Computed values

barium manganese oxide Ba2MnO4 in I4/mmm / r2SCAN (remark: not the ground state) / lattice constant a 3.934 Å / lattice constant c 13.23 Å / density 6.384 g/cm³ / mean distance to the nearest neighbour 2.163 Å / shortest distance between two atoms 1.912 Å
HfNbNiSi2 in C2/m / PBEsol / density of states within about 0.4 eV of the Fermi level 0.506 states/eV per atom
magnesium lead sulfide Mg2PbS3 in P-3m1 / r2SCAN+D3(BJ) (remark: doubtful: it includes the strain energy of another functional's geometry) / formation energy -1.36 eV/atom
SnGe5Se12 in C2 / PET-OMat-S+D3(BJ) (machine-learned potential) / volume 29.5 Å³/atom